TaNiB2 (Cmcm, orthorhombic) by r²SCAN → density 11.51 g/cm³, energy above competing phases 36 meV/atom, cohesive energy 6.89 eV/atom, states at Fermi level 0.27 per eV per atom [measured: TaNiB2 (phase not stated): density = 10.1 g/cm³]
MgHfBi2 (P-3m1, trigonal) by r²SCAN → density 9.47 g/cm³, energy above competing phases 2 meV/atom, cohesive energy 3.42 eV/atom, states at Fermi level 0.34 per eV per atom